Computed values

Formula & Symmetry & Case & Method & Remark & Substitution energy [eV] \\
\hline
Ga$_{3}$Al$_{3}$P$_{5}$As & P1 & aluminum-site tin (SnAl) (next to 2 As and 2 P), 1-in-6 replacement & PBEsol & doubtful: it includes the strain energy of another functional's geometry & 1.79 \\
cubic InN & - & indium-site tin (SnIn), 1-in-16 replacement & PBEsol & doubtful & -0.10 \\